[RPBE on rescaled PBEsol geometries] cobalt (space group P6₃/mmc, #194), free-standing (0001) nanofilm (thickness 1.19 nm), 6 atomic layers thick, top surface covered by an ordered oxygen overlayer at 9.6 atoms nm⁻², T = 300 K, current ∥ [11-20] (remark: not checked against measurements; for the clean film: a lower magnetic state may have been missed): ballistic conductance normalized to the clean-film value in the same crystallographic direction = 0.752